Simulation summary

[r2SCAN] rhombohedral LaAlO₃ (R3̄c), (N_{O}–V_{O}) defect complex: metastable transition level above valence band (+4/+3) = 0.05 eV